Calculated properties

* reaction Ru(chd)* + O* → Ru(cyclo[CH2CHCHCHCHCH])* + OH* on Ru(10-15), chd: 1,3-cyclohexadiene: RPBE//rev-vdW-DF2 (remark: this method puts whole depositions too far uphill) ΔE_r (each adsorbed species calculated separately) -0.08 eV